crystal & space group & case & method & remark & ΔE_sub [eV] \\
\hline
IrO2 & Pa-3 & Cr substituting for Ir, 1 in 8 & r2SCAN meta-GGA & doubtful: the cells may be in different spin or electronic states, so their differences needn't come from the stated change & -3.8 \\